DFT results

Ge(111):Br with one Br per top Ge, etch step (*Ge)3GeBr + HF(g) → (*Ge)3GeF + HBr(g) (HF replacing Br), surface area of 1.25 nm² per cell by transition-state theory on r2SCAN+rVV10 (remark: this method missed its lab check on barriers; a higher saddle may lie on the way) => log10 r (r in s⁻¹ per free site) from the gas phase at 1 Torr, 25 °C -16.5, log10 r (r in s⁻¹ per free site) from the gas phase at 1 Torr, 250 °C -8.2, log10 r (r in s⁻¹ per free site) from the gas phase at 1 Torr, 600 °C -3.7, lg(k/s⁻¹) at 25 °C, reactant already adsorbed -11.2, lg(k/s⁻¹) at 250 °C, reactant already adsorbed -1.7
amorphous Ga-Zn oxide (Ga:Zn = 1:1), O atom (bonded to 2 Ga and 1 Zn; 2.28 Å from the defect) at an O vacancy with one H 2.2 Å away (charge -1; as H on metal; the missing O was bonded to 1 Ga and 3 Zn; the metals nearest to the vacant site are Zn at 1.5 Å, Zn at 1.9 Å, Zn at 2.1 Å, Ga at 2.3 Å and Ga at 3.4 Å) by HSE06 on r2SCAN geometries (remark: such values missed their lab check; a learned potential made the glass; the structure isn't a minimum in HSE06; metals trap two of the electrons) => ¹⁷O C_Q 4.88 MHz
gas-phase protolysis Pt(CH3)2CpCl + HCl → Pt(CH3)CpCl2 + CH4 by ωB97X-D3(BJ) => ΔSTS (298 K, 1 bar, singlet, step 2 of 2, vs. separated reactants) -127.8 J/(mol K), vibrational zero-point term in H(TS) − H(separated reactants) for elementary step 2 of 2 along the singlet route 8.0 kJ/mol
α-quartz SiO2 [P3221], Mg_Si–B_Si complex, ground-state configuration in each charge state by HSE06 hybrid DFT (remark: the supercell may bias an open shell's anisotropy; not checked against measurements) => lowest eigenvalue of the elastic dipole tensor in charge state 0 (positive for lattice expansion) -8.0 eV, middle principal value of the elastic dipole tensor Pij at q = 0 (positive = expands the crystal) -0.4 eV, largest principal value of the elastic dipole tensor in charge state 0 (positive for lattice expansion) 7.5 eV
reaction Ru(CH2CHCHCH2)(PhEt)* → Ru(cyclo[C(CH2CH2)CHCHCHCHCH])(CH2CHCHCH2)* + H* on Ru(10-15) precovered with 5.9 CO per nm², 1.69 nm² cell, PhEt: ethylbenzene by rev-vdW-DF2 (remark: this method missed its lab check on clean surfaces' barriers; an adsorbed state may be short-lived) => transition-state energy relative to the adsorbed reactant 1.10 eV
the reaction Ru(acac)3* → Ru(acac)2* + acac* on Al/Ru-terminated RuAl(110), acac: acetylacetonate by optB88-vdW//rev-vdW-DF2 (remark: the same calculation in rev-vdW-DF2 missed its lab check) => transition-state energy relative to the adsorbed reactant 0.50 eV, apparent activation energy relative to the gas-phase reactant -3.51 eV
ScAl [Pm-3m], potassium diffusion via vacancies, occupying the Sc lattice site, associated with a missing Sc atom by r2SCAN meta-GGA => QTAIM charge of K in the ground-state configuration 0.54 e, magnetic moment of K in the lowest-energy state 0 μB, defect-induced volume change upon relaxation, lowest-energy state 4.4 Å³, minimum K-Al distance in the ground state 3.07 Å, minimum K-Sc distance in the ground state 3.27 Å
Cl-terminated Si0.5Ge0.5(100)-(2×1) with one Cl per dimer atom, etch step (*Ge)GeCl3 + H(g) → *Ge• + GeHCl3(g) (H• breaking the last Ge-Ge back bond; once the site has reacted with 2 Cl2), at a site with one Ge that starts bonded to Cl at 2.17, Cl at 2.17, Cl at 2.19 and Ge at 2.57 Å, whose 2.57 Å bond breaks, 1.22 nm² cell by transition-state theory on HSE06-D3(BJ)//r2SCAN+rVV10 (remark: this method missed its lab check on barriers; a lower path may exist; includes the strain of a crowded layer; one random arrangement of the alloy; semilocal DFT tends to lower or remove radicals' barriers) => log₁₀ of the barrier-crossing rate (s⁻¹ per free site) from the gas phase at 25 °C and 1 Torr -0.9, log₁₀ of the barrier-crossing rate (s⁻¹ per free site) from the gas phase at 250 °C and 1 Torr 1.6, log₁₀ of the barrier-crossing rate (s⁻¹ per free site) from the gas phase at 600 °C and 1 Torr 3.0
bare RuO2(110), ordered monolayer of the carboxylic acid C19H38O2 (R-COOH → RCOO* + H*, R = octadecyl, H* on a surface anion), 2.55 molecules per nm², 1 per cell by rev-vdW-DF2 (remark: this kind of calculation missed its lab check; r2SCAN+rVV10's magnetism here may be an artefact; such changes were mostly too negative; without spin, though the layer may be magnetic) => work function shift relative to the uncoated surface -0.99 eV
oxygen vacancy (V_O) in amorphous indium gallium oxide with In:Ga = 2:1, averaged across sites by DD-PBE0 + transition-state theory with r2SCAN prefactors (remark: a learned potential made the glass; not checked against measurements; leaves out hops that are too fast for the theory, which lowers the mean) => log10(rate/s⁻¹) at T = 100 °C, vacancy migration by the lowest-barrier single hop, charge +2 5.0
monoclinic HfO2(-111) hydroxylated to 2.3 bridged and 2.3 terminal OH groups/nm², C atom (in C9H23HfN3; bonded to 2 H, N and C; one of 2 alike) of the adsorbed product of the step O-Hf(NEtMe)3* + O → O-Hf(NEtMe)2(NMeCHMe)* + OH (earlier: Hf(NEtMe)4 binds at O-H and loses NEtMe as HNEtMe), 0.76 nm⁻² coverage by PBEsol ΔSCF on r2SCAN+rVV10 geometries (remark: not checked against measurements; the product may have lower forms) => XPS chemical shift of C 1s vs. C bonded to 2 H, N and C in Hf(NEtMe)4(g) -0.48 eV
one tin atom adsorbed on the bare (0001) face of β-phase Si3N4, no chemical reaction with the support by DFT (PBEsol) (remark: the same calculation in r2SCAN+rVV10 missed its lab check; the program warned about an electronic state; the surface is metastable, as it has a lower form) => single-atom adsorption strength relative to the gas-phase atom (higher = more strongly bound) 4.13 eV